DFT results

FeLaPbBaO6 (P2_1); r2SCAN+U; total magnetic moment per atom 0.0 μB/atom
Cu3Cs4F8 (I4/mmm); PBE; total magnetic moment per atom 0.0 μB/atom
FeWP2 (P6_3/mmc); r2SCAN; total magnetic moment per atom 0.0 μB/atom
Rb2MgBe2S4 (C222); PBE; total magnetic moment per atom 0.0 μB/atom
NaGeSbO5 (C2/c); PBE; total magnetic moment per atom 0.0 μB/atom
KCO2F (P-42_1m); r2SCAN; total magnetic moment per atom 0.0 μB/atom
Rh2PtO4 (Pmmn); r2SCAN; total magnetic moment per atom 0.0 μB/atom
MoTaBa2O6 (P-6m2); r2SCAN; total magnetic moment per atom 0.0 μB/atom
Ta2Hf3N3 (I4/mmm); r2SCAN; total magnetic moment per atom 0.0 μB/atom
Mo2Tl3F9 (R3m); r2SCAN+U; total magnetic moment per atom 0.0 μB/atom
AlZnY (Imma); r2SCAN; total magnetic moment per atom 0.0 μB/atom
AuAgF6 (P4_2/mcm); r2SCAN+rVV10; total magnetic moment per atom 0.0 μB/atom
Th2Ir3Si5 (Ibam); r2SCAN; total magnetic moment per atom 0.0 μB/atom
HgBaGe (P6_3/mmc); r2SCAN; total magnetic moment per atom 0.0 μB/atom
NiAs-type SnCu (P6_3/mmc); r2SCAN+rVV10; total magnetic moment per atom 0.0 μB/atom
Ta4Ti6N5 (Amm2); r2SCAN; total magnetic moment per atom 0.0 μB/atom
CsHg2AlS4 (C2221); r2SCAN; total magnetic moment per atom 0.0 μB/atom
Fe4Ni3Li4O11 (Cm); r2SCAN+U; total magnetic moment per atom 0.0 μB/atom
full-Heusler SnNbNi2; r2SCAN; total magnetic moment per atom 0.0 μB/atom
Mg2GaTaO6 (R3); HSE06; total magnetic moment per atom 0.0 μB/atom
RuLi7O6 (R3); r2SCAN; total magnetic moment per atom 0.0 μB/atom
GeF2 (Cmc21); r2SCAN; total magnetic moment per atom 0.0 μB/atom
Ba3Zr3O12B2 (P-62m); r2SCAN; total magnetic moment per atom 0.0 μB/atom
CaU2O6 (Immm); r2SCAN; total magnetic moment per atom 0.0 μB/atom